Calculated properties

* a-SiO2 with a surface OH coverage of 4.1 per nm², tricarbonyl(2,3-dimethylbutadiene)ruthenium adsorbed on a full inhibitor layer of acetic acid (bound by AcOH + OH* → C2H3O2* + H2O; 3.4 per nm²), less one molecule per cell,, cell footprint 1.45 nm²: transition-state theory on r2SCAN+rVV10 (remark: not checked against measurements; one patch of a glass that a learned potential made; the slab has a lower form; with estimated vibrations) Arrhenius parameter Ea of molecular desorption at 250 °C 0.62 eV, log10 of the prefactor of molecular desorption in s⁻¹ at 250 °C 18.4, 150 °C rate constant for desorption as the intact molecule, as log10(k/s⁻¹) 11.0, 250 °C rate constant for desorption as the intact molecule, as log10(k/s⁻¹) 12.4
* a-Si3N4 with 4.3 NH2/nm² and 4.3 NH/nm², bis(ethylbenzene)molybdenum adsorbed on a full inhibitor layer of acetic acid (bound by AcOH + NH2* → C2H3O2* + NH3; 4.3 per nm²), cell footprint 1.16 nm²: transition-state theory on r2SCAN+rVV10 (remark: not checked against measurements; crowded by its periodic images; one patch of a glass that a learned potential made; the slab has a lower form; with estimated vibrations) Arrhenius parameter Ea of molecular desorption at 250 °C 0.85 eV, log10 of the prefactor of molecular desorption in s⁻¹ at 250 °C 18.4, 150 °C rate constant for desorption as the intact molecule, as log10(k/s⁻¹) 8.3, 250 °C rate constant for desorption as the intact molecule, as log10(k/s⁻¹) 10.3, 350 °C rate constant for desorption as the intact molecule, as log10(k/s⁻¹) 11.6
* a-HfO2 with a surface OH coverage of 6.7 per nm², CF3C2H4SH adsorbed, cell footprint 1.19 nm²: transition-state theory on optB88-vdW//r2SCAN+rVV10 (remark: not checked against measurements; one patch of a glass that a learned potential made) Arrhenius parameter Ea of molecular desorption at 250 °C 1.07 eV, 150 °C rate constant for desorption as the intact molecule, as log10(k/s⁻¹) 6.0, 250 °C rate constant for desorption as the intact molecule, as log10(k/s⁻¹) 8.4, 350 °C rate constant for desorption as the intact molecule, as log10(k/s⁻¹) 10.0, 450 °C rate constant for desorption as the intact molecule, as log10(k/s⁻¹) 11.2
* clean (100)-oriented TiN surface, RuO4 adsorbed on a full inhibitor layer of butanethiol (bound by BuSH → C4H9S* + ½ H2; 5.6 per nm²), cell footprint 1.78 nm²: transition-state theory on optB88-vdW//r2SCAN+rVV10 (remark: not checked against measurements; the reference layer relaxed to a lower form; with estimated vibrations) Arrhenius parameter Ea of molecular desorption at 250 °C 0.50 eV, 150 °C rate constant for desorption as the intact molecule, as log10(k/s⁻¹) 9.4, 250 °C rate constant for desorption as the intact molecule, as log10(k/s⁻¹) 10.6, 350 °C rate constant for desorption as the intact molecule, as log10(k/s⁻¹) 11.3
* bare Ru(0001), isopropanol adsorbed, 1.01 nm² cell: transition-state theory on rev-vdW-DF2//r2SCAN+rVV10 (remark: this method missed its lab check on desorption) Arrhenius parameter Ea of molecular desorption at 250 °C 0.82 eV, 150 °C rate constant for desorption as the intact molecule, as log10(k/s⁻¹) 6.9, 250 °C rate constant for desorption as the intact molecule, as log10(k/s⁻¹) 8.8, 350 °C rate constant for desorption as the intact molecule, as log10(k/s⁻¹) 10.0, 450 °C rate constant for desorption as the intact molecule, as log10(k/s⁻¹) 10.9
* hydroxylated monoclinic ZrO2(-111) with 4.5 bridging OH nm⁻², MoO2Cl2 adsorbed on a full inhibitor layer of ethanol (bound by EtOH + OH* → C2H5O* + H2O; 4.5 per nm²), less one molecule per cell,, cell footprint 1.33 nm²: transition-state theory on rev-vdW-DF2//r2SCAN+rVV10 (remark: not checked against measurements; with estimated vibrations) Arrhenius parameter Ea of molecular desorption at 400 °C 1.62 eV, 250 °C rate constant for desorption as the intact molecule, as log10(k/s⁻¹) 3.0, 400 °C rate constant for desorption as the intact molecule, as log10(k/s⁻¹) 6.5, 550 °C rate constant for desorption as the intact molecule, as log10(k/s⁻¹) 8.7
* a-Al2O3 with a surface OH coverage of 7.2 per nm², isopropoxodimethylaluminium adsorbed on a full inhibitor layer of acetic acid (bound by AcOH + OH* → C2H3O2* + H2O; 5.4 per nm²), less one molecule per cell,, cell footprint 1.11 nm²: transition-state theory on optB88-vdW//r2SCAN+rVV10 (remark: not checked against measurements; one patch of a glass that a learned potential made; the reference layer relaxed to a lower form; the slab has a lower form; with estimated vibrations) Arrhenius parameter Ea of molecular desorption at 250 °C 1.65 eV, 150 °C rate constant for desorption as the intact molecule, as log10(k/s⁻¹) 1.8, 250 °C rate constant for desorption as the intact molecule, as log10(k/s⁻¹) 5.6, 350 °C rate constant for desorption as the intact molecule, as log10(k/s⁻¹) 8.1
* clean W(110), Hf(NO3)4 adsorbed on a full inhibitor layer of bis(dimethylamino)dimethylsilane (bound by SiMe2(NMe2)2 → SiC4H12N* + C2H6N*; 1.3 per nm²), cell footprint 1.48 nm²: transition-state theory on r2SCAN+rVV10 (remark: not checked against measurements; the adsorbed precursor is ionized, so this holds only at about one per cell; with estimated vibrations) Arrhenius parameter Ea of molecular desorption at 250 °C 0.85 eV, log10 of the prefactor of molecular desorption in s⁻¹ at 250 °C 17.7, 150 °C rate constant for desorption as the intact molecule, as log10(k/s⁻¹) 7.5, 250 °C rate constant for desorption as the intact molecule, as log10(k/s⁻¹) 9.5, 350 °C rate constant for desorption as the intact molecule, as log10(k/s⁻¹) 10.8
* amorphous TiO2 with 4.1 OH per nm², H2O adsorbed on a full inhibitor layer of acetylacetone (enol) (bound by Hacac + OH* → C5H7O2* + H2O; 2.0 per nm²), 1.46 nm² cell: transition-state theory on optB88-vdW//r2SCAN+rVV10 (remark: r2SCAN+rVV10 missed its lab check on layers' densities and losses; one patch of a glass that a learned potential made) Arrhenius parameter Ea of molecular desorption at 250 °C 0.61 eV, 150 °C rate constant for desorption as the intact molecule, as log10(k/s⁻¹) 8.6, 250 °C rate constant for desorption as the intact molecule, as log10(k/s⁻¹) 10.0, 350 °C rate constant for desorption as the intact molecule, as log10(k/s⁻¹) 10.9, 450 °C rate constant for desorption as the intact molecule, as log10(k/s⁻¹) 11.6
* clean Co(0001), WCl5 adsorbed, cell footprint 0.84 nm²: transition-state theory on r2SCAN+rVV10 (remark: its electronic state is in doubt) Arrhenius parameter Ea of molecular desorption at 250 °C 4.06 eV, log10 of the prefactor of molecular desorption in s⁻¹ at 250 °C 18.0, 150 °C rate constant for desorption as the intact molecule, as log10(k/s⁻¹) -30.4, 250 °C rate constant for desorption as the intact molecule, as log10(k/s⁻¹) -21.1, 350 °C rate constant for desorption as the intact molecule, as log10(k/s⁻¹) -14.8, 450 °C rate constant for desorption as the intact molecule, as log10(k/s⁻¹) -10.3
* amorphous Ta2O5 with 4.7 OH per nm², bis(ethylcyclopentadienyl)ruthenium adsorbed on a full inhibitor layer of acetylacetone (enol) (bound by Hacac + OH* → C5H7O2* + H2O; 3.1 per nm²), less one molecule per cell,, 1.27 nm² cell: transition-state theory on rev-vdW-DF2//r2SCAN+rVV10 (remark: not checked against measurements; one patch of a glass that a learned potential made; the slab has a lower form; with estimated vibrations) Arrhenius parameter Ea of molecular desorption at 250 °C 0.86 eV, 150 °C rate constant for desorption as the intact molecule, as log10(k/s⁻¹) 8.0, 250 °C rate constant for desorption as the intact molecule, as log10(k/s⁻¹) 10.0, 350 °C rate constant for desorption as the intact molecule, as log10(k/s⁻¹) 11.3
* clean Cu(111), AlCl3 adsorbed, cell footprint 0.88 nm²: transition-state theory on optB88-vdW//r2SCAN+rVV10 (remark: not checked against measurements) Arrhenius parameter Ea of molecular desorption at 250 °C 1.17 eV, 150 °C rate constant for desorption as the intact molecule, as log10(k/s⁻¹) 2.0, 250 °C rate constant for desorption as the intact molecule, as log10(k/s⁻¹) 4.7, 350 °C rate constant for desorption as the intact molecule, as log10(k/s⁻¹) 6.5, 450 °C rate constant for desorption as the intact molecule, as log10(k/s⁻¹) 7.7